Computed values

SeBr4 (I-43m, No. 217) by r²SCAN+rVV10 -> ρ 4.28 g/cm³, decomposition energy ΔE_d (compound minus competing phases) -90 meV atom⁻¹, cohesive energy of the solid 1.88 eV per atom; vs lab value: SeBr4 (phase not stated): density 4.029 g/cm³
Pb2WO5 (P4mm, No. 99) by r²SCAN+rVV10 -> ρ 8.06 g/cm³, cohesive energy of the solid 5.42 eV per atom